Calculations on the gas-phase reaction SiMe2(OMe)2 + NH3 → SiMe2(NH2)(OMe) + MeOH with transition-state theory on ωB97M-V//PBE0-D3(BJ) (remark: not checked against measurements; the barrier from the reactants' complex may be much higher) yield a common logarithm of the pseudo-unimolecular rate constant in s⁻¹ at 200 °C with the co-reactant at 100 Pa of -12.5, a common logarithm of the pseudo-unimolecular rate constant in s⁻¹ at 300 °C with the co-reactant at 100 Pa of -9.9 and a common logarithm of the pseudo-unimolecular rate constant in s⁻¹ at 400 °C with the co-reactant at 100 Pa of -8.0.